Simulation summary

formula & space group & system & experiment & method & workfunction [eV] \\
\hline
NbMo7 & P4/mmm & (211) surface & - & DFT (r2SCAN) & 3.82 \\
ZrGa2 & P63/mmc & (10-10) surface & - & DFT (r2SCAN) & 3.87 \\
Sc2Ta3Ge4 & Pnma & (101) surface & - & DFT (r2SCAN) & 3.95 \\
H$_{3}$Mo$_{16}$Ta$_{2}$Te$_{24}$(100) surface & No. 2 & - & - & DFT (r2SCAN) & 4.92 \\
Hg & R-3m & (10-11) surface & Hg (solid, R-3m): work function 4.49 eV & DFT (r2SCAN) & 4.09 \\
GaLa$_{3}$N(110) surface & No. 221 & - & - & DFT (r2SCAN) & 2.24 \\
La$_{2}$Th(101) surface & No. 71 & - & - & r²SCAN+rVV10 & 3.48 \\
ScPa3N4 & P4/nmm & (110) surface & - & DFT (r2SCAN) & 2.26 \\
Ba$_{2}$P(10-17) surface & No. 166 & - & - & DFT (r2SCAN) & 2.20 \\
tetragonal Ge$_{3}$Nb$_{5}$(112) surface & - & - & - & DFT (r2SCAN) & 3.77 \\
InPaRu$_{2}$(110) surface & No. 225 & - & - & r²SCAN+rVV10 & 3.80 \\
Co$_{3}$Ga$_{13}$Rb$_{2}$(010) surface & No. 63 & nonmagnetic calculation & - & r²SCAN+rVV10 & 1.56 \\
Ge$_{2}$NbZr$_{2}$(010) surface & No. 65 & - & - & DFT (r2SCAN) & 4.54 \\
AgRa$_{6}$S$_{5}$(114) surface & No. 11 & - & - & r²SCAN+rVV10 & 1.91 \\
NbO$_{2}$ (niobium(IV) oxide) & No. 141 & (101) surface & - & DFT (r2SCAN) & 4.09 \\
V$_{3}$O$_{5}$ (trivanadium pentoxide) & No. 63 & (023) surface & - & r²SCAN+rVV10 & 4.34 \\
GeLaNi(001) surface & No. 129 & nonmagnetic calculation & - & DFT (r2SCAN) & 2.04 \\
SrZn$_{11}$(110) surface & No. 141 & - & - & DFT (r2SCAN) & 3.67 \\
C$_{4}$Eu$_{3}$Ir(111) surface & No. 12 & - & - & r²SCAN+rVV10 & 2.93 \\
W2B & I4/mcm & (103) surface & - & DFT (r2SCAN) & 4.67 \\
MgPt4Ga & I4/mmm & (118) surface & - & DFT (r2SCAN) & 4.85 \\
NSc$_{2}$Zr(105) surface & No. 71 & - & - & DFT (r2SCAN) & 2.92 \\
Ge$_{3}$NiPr(110) surface & No. 107 & nonmagnetic calculation & - & DFT (LDA) & 4.24 \\
N$_{3}$SrZr$_{2}$(01-12) surface & No. 164 & - & - & DFT (r2SCAN) & 1.63 \\